DFT results

We ran DFT (r2SCAN) on KSi (P-43n) and found that its rms displacement along one axis at 298 K (K) is 0.169 Å and its rms displacement along one axis at 298 K (Si) is 0.143 Å.
We ran DFT (r2SCAN) on Nd3Si2S8I (C2/c) and found that its rms displacement along one axis at 298 K (Nd) is 0.098 Å, its rms displacement along one axis at 298 K (Si) is 0.089 Å, its rms displacement along one axis at 298 K (S) is 0.100 Å and its rms displacement along one axis at 298 K (I) is 0.140 Å.
We ran r²SCAN+rVV10 on Mg3BiSb (P3m1) and found that its rms displacement along one axis at 298 K (Mg) is 0.143 Å, its rms displacement along one axis at 298 K (Bi) is 0.128 Å and its rms displacement along one axis at 298 K (Sb) is 0.121 Å.
When monoclinic ErNbO4 is calculated with DFT (r2SCAN), the rms displacement along one axis at 298 K (Er) is 0.064 Å, the rms displacement along one axis at 298 K (Nb) is 0.062 Å and the rms displacement along one axis at 298 K (O) is 0.081 Å.
We ran DFT (r2SCAN) on Mg2RuH4 (Cmcm) and found that its rms displacement along one axis at 298 K (Mg) is 0.092 Å, its rms displacement along one axis at 298 K (Ru) is 0.067 Å and its rms displacement along one axis at 298 K (H) is 0.166 Å.
We ran r²SCAN+U on Fe2SiO4 (Pnma) and found that its rms displacement along one axis at 298 K (Fe) is 0.078 Å, its rms displacement along one axis at 298 K (Si) is 0.067 Å and its rms displacement along one axis at 298 K (O) is 0.085 Å.
When MgGaVO4 (P4_122) is calculated with r²SCAN+U, the rms displacement along one axis at 298 K (Mg) is 0.067 Å, the rms displacement along one axis at 298 K (Ga) is 0.058 Å, the rms displacement along one axis at 298 K (V) is 0.056 Å and the rms displacement along one axis at 298 K (O) is 0.066 Å.
We ran DFT (r2SCAN) on BaSc2Si3O10 (P2_1/m) and found that its rms displacement along one axis at 298 K (Ba) is 0.085 Å, its rms displacement along one axis at 298 K (Sc) is 0.068 Å, its rms displacement along one axis at 298 K (Si) is 0.065 Å and its rms displacement along one axis at 298 K (O) is 0.087 Å.
When CaCrTi(PO4)3 (R3c) is calculated with r²SCAN+U, the rms displacement along one axis at 298 K (Ca) is 0.103 Å, the rms displacement along one axis at 298 K (Cr) is 0.063 Å, the rms displacement along one axis at 298 K (Ti) is 0.064 Å, the rms displacement along one axis at 298 K (P) is 0.063 Å and the rms displacement along one axis at 298 K (O) is 0.103 Å.
We ran DFT (r2SCAN) on Rb2NaRhF6 (Fm-3m) and found that its rms displacement along one axis at 298 K (Rb) is 0.120 Å, its rms displacement along one axis at 298 K (Na) is 0.101 Å, its rms displacement along one axis at 298 K (Rh) is 0.079 Å and its rms displacement along one axis at 298 K (F) is 0.125 Å.
We ran r²SCAN+U on ErCrO3 (Pnma) and found that its rms displacement along one axis at 298 K (Er) is 0.062 Å, its rms displacement along one axis at 298 K (Cr) is 0.052 Å and its rms displacement along one axis at 298 K (O) is 0.070 Å.
We ran DFT (r2SCAN) on Gd2Ti4O11 (C2/c) and found that its rms displacement along one axis at 298 K (Gd) is 0.071 Å, its rms displacement along one axis at 298 K (Ti) is 0.067 Å and its rms displacement along one axis at 298 K (O) is 0.080 Å.
We ran DFT (r2SCAN) on TiCuSi (Pnma) and found that its rms displacement along one axis at 298 K (Ti) is 0.067 Å, its rms displacement along one axis at 298 K (Cu) is 0.075 Å and its rms displacement along one axis at 298 K (Si) is 0.069 Å.
We ran r²SCAN+rVV10 on BaBi2O4 (C2/m) and found that its rms displacement along one axis at 298 K (Ba) is 0.108 Å, its rms displacement along one axis at 298 K (Bi) is 0.100 Å and its rms displacement along one axis at 298 K (O) is 0.124 Å.
When CsNdS2 (R-3m) is calculated with r²SCAN+rVV10, the rms displacement along one axis at 298 K (Cs) is 0.131 Å, the rms displacement along one axis at 298 K (Nd) is 0.090 Å and the rms displacement along one axis at 298 K (S) is 0.098 Å.
We ran DFT (r2SCAN) on AgZnF3 (R-3) and found that its rms displacement along one axis at 298 K (Ag) is 0.155 Å, its rms displacement along one axis at 298 K (Zn) is 0.126 Å and its rms displacement along one axis at 298 K (F) is 0.152 Å.
When Ruddlesden–Popper LiLaTiO4 is calculated with DFT (r2SCAN), the rms displacement along one axis at 298 K (Li) is 0.117 Å, the rms displacement along one axis at 298 K (La) is 0.070 Å, the rms displacement along one axis at 298 K (Ti) is 0.065 Å and the rms displacement along one axis at 298 K (O) is 0.089 Å.
When BaMg4Ge3 (P4/mmm) is calculated with DFT (r2SCAN), the rms displacement along one axis at 298 K (Ba) is 0.096 Å, the rms displacement along one axis at 298 K (Mg) is 0.100 Å and the rms displacement along one axis at 298 K (Ge) is 0.088 Å.
We ran DFT (r2SCAN) on MgHfWO6 (P4_2nm) and found that its rms displacement along one axis at 298 K (Mg) is 0.074 Å, its rms displacement along one axis at 298 K (Hf) is 0.069 Å, its rms displacement along one axis at 298 K (W) is 0.059 Å and its rms displacement along one axis at 298 K (O) is 0.075 Å.
We ran DFT (r2SCAN) on BaPr2In2O7 (P4_2/mnm) and found that its rms displacement along one axis at 298 K (Ba) is 0.095 Å, its rms displacement along one axis at 298 K (Pr) is 0.069 Å, its rms displacement along one axis at 298 K (In) is 0.063 Å and its rms displacement along one axis at 298 K (O) is 0.094 Å.
When Zn2Ge3O8 (C2/m) is calculated with DFT (r2SCAN), the rms displacement along one axis at 298 K (Zn) is 0.077 Å, the rms displacement along one axis at 298 K (Ge) is 0.062 Å and the rms displacement along one axis at 298 K (O) is 0.072 Å.
We ran DFT (r2SCAN) on Nb2O3 (C2/c) and found that its rms displacement along one axis at 298 K (Nb) is 0.050 Å and its rms displacement along one axis at 298 K (O) is 0.067 Å.
We ran r²SCAN+rVV10 on Ba4TiP4 (P-43n) and found that its rms displacement along one axis at 298 K (Ba) is 0.114 Å, its rms displacement along one axis at 298 K (Ti) is 0.091 Å and its rms displacement along one axis at 298 K (P) is 0.113 Å.
When HfFe4Al8 (I4/mmm) is calculated with DFT (r2SCAN), the rms displacement along one axis at 298 K (Hf) is 0.073 Å, the rms displacement along one axis at 298 K (Fe) is 0.061 Å and the rms displacement along one axis at 298 K (Al) is 0.073 Å.
When CuAl2AsSe2 (I-4m2) is calculated with DFT (r2SCAN), the rms displacement along one axis at 298 K (Cu) is 0.130 Å, the rms displacement along one axis at 298 K (Al) is 0.093 Å, the rms displacement along one axis at 298 K (As) is 0.087 Å and the rms displacement along one axis at 298 K (Se) is 0.093 Å.
When SrGeO3 (P2_12_12_1) is calculated with DFT (r2SCAN), the rms displacement along one axis at 298 K (Sr) is 0.100 Å, the rms displacement along one axis at 298 K (Ge) is 0.084 Å and the rms displacement along one axis at 298 K (O) is 0.108 Å.
We ran r²SCAN+U on CaMnTi2O6 (P42mc) and found that its rms displacement along one axis at 298 K (Ca) is 0.086 Å, its rms displacement along one axis at 298 K (Mn) is 0.086 Å, its rms displacement along one axis at 298 K (Ti) is 0.063 Å and its rms displacement along one axis at 298 K (O) is 0.076 Å.
We ran DFT (r2SCAN) on RbLu(SO4)2 (P2/c) and found that its rms displacement along one axis at 298 K (Rb) is 0.136 Å, its rms displacement along one axis at 298 K (Lu) is 0.082 Å, its rms displacement along one axis at 298 K (S) is 0.085 Å and its rms displacement along one axis at 298 K (O) is 0.113 Å.
When CaAl2Si2-type BaMg2As2 is calculated with r²SCAN+rVV10, the rms displacement along one axis at 298 K (Ba) is 0.094 Å, the rms displacement along one axis at 298 K (Mg) is 0.098 Å and the rms displacement along one axis at 298 K (As) is 0.087 Å.
We ran DFT (r2SCAN) on LiCl (P6_3mc) and found that its rms displacement along one axis at 298 K (Li) is 0.171 Å and its rms displacement along one axis at 298 K (Cl) is 0.154 Å.
When InPO4·H2O (P-1) is calculated with DFT (r2SCAN), the rms displacement along one axis at 298 K (In) is 0.074 Å, the rms displacement along one axis at 298 K (H) is 0.171 Å, the rms displacement along one axis at 298 K (P) is 0.070 Å and the rms displacement along one axis at 298 K (O) is 0.102 Å.
We ran DFT (r2SCAN) on FeB (Cmcm) and found that its rms displacement along one axis at 298 K (Fe) is 0.055 Å and its rms displacement along one axis at 298 K (B) is 0.064 Å.